Task: estimate the PET-MAD-S 1.6 (machine-learned potential) result for Hf$_{5}$Pt$_{3}$ in P$\bar{4}$m2 (+3% uniaxial deformation along [001], cell otherwise fixed).
Answer: elastic strain energy 14.28 meV/atom and uniaxial stress σ (positive in tension) 7.952 GPa

Q: What does MACE-MPA-0 (machine-learned potential) give for Cu$_{2}$STe in P$\bar{4}$m2 (under biaxial strain of +2.4% in the (100) plane)?
A: The elastic strain energy is 4.704 meV/atom and the mean in-plane stress (negative in compression) is 1.387 GPa.